Ti2AlO5 (space group Cmcm, no. 63)
functional: HSE
net magnetic moment: 0.00 μB per atom

SnBeCu2Se4 (space group I-4, no. 82)
functional: Boltzmann equation in r2SCAN
share of the lattice thermal conductivity that is tunnelling between modes at 300 K by the Boltzmann equation in r2SCAN: 1.67 %
ratio of the best direction's lattice thermal conductivity to the worst's at 300 K by the Boltzmann equation in r2SCAN: 1.03
lattice thermal conductivity in its worst direction at 300 K by the Boltzmann equation in r2SCAN: 6.20 W/(m K)
mean width of the phonons, as a share of their frequency, at 300 K by the Boltzmann equation in r2SCAN: 1.90 %
mean lattice thermal conductivity in r2SCAN at 300 K: 6.26 W/(m K)

ordered MgSe0.75S0.25 (space group R3m, no. 160)
functional: G0W0 with spin-orbit coupling
computed band gap: 4.58 eV

La4Te3 (space group I-43d, no. 220)
functional: r²SCAN
volume: 32.0 Å³ per atom

LaCa2SbO6 (space group P21/c, no. 14)
functional: r²SCAN
electronic permittivity by r2SCAN: 3.80

La5O2NS4 (space group P21/m)
functional: HSE06+D3
net magnetic moment: 0.00 μB per atom

Cu3AsSe3S (space group Cm, no. 8)
functional: r²SCAN
volume: 20.5 Å³ per atom

Lu4Ba3O9 (space group R3, no. 146)
functional: TASK
computed excess of the least direct gap over the band gap in TASK: 0.08 eV

Ni3Sb (001) surface (space group Pmmn, no. 59), nonmagnetic calculation
functional: r²SCAN
surface energy: 1.14 J/m²

ordered In1.5Al0.5Cl3 (space group Cmc21, no. 36)
functional: r2SCAN+rVV10
formation energy: -1.33 eV per atom

MgCaBaP2 (space group Cmc21, no. 36)
functional: r2SCAN+rVV10
volume: 26.2 Å³ per atom

ScFe2Si2 (space group Pbcm)
functional: r²SCAN
formation energy: -0.57 eV per atom